rev-vdW-DF2 predicts that adsorbed NH2 on Mo(110) with preadsorbed PF3 at 3.6 per nm² (in-plane cell area 1.12 nm²) (remark: this method missed its lab check on clean surfaces) has a formation energy (against NH3(g) and H2(g)) of -1.39 eV and a change in adsorption energy from the clean surface (positive if weaker) of -0.15 eV.

RPBE//rev-vdW-DF2 gives SiHCl2 on Si-terminated NbSi2(10-12) with 16.3 F atoms per nm² preadsorbed (in-plane cell area 1.53 nm²) (remark: the same calculation in rev-vdW-DF2 missed its lab check on clean surfaces; the surface itself rearranges; the layer rearranges into a higher form than its reference, and a lower one may exist; an adsorbed state may be short-lived; the layer has a lower arrangement that the search missed; may include a further rebuilding of the surface) a formation energy (against HCl(g), SiH4(g) and H2(g)) of 0.33 eV and a change in adsorption energy from the clean surface (positive if weaker) of 1.88 eV.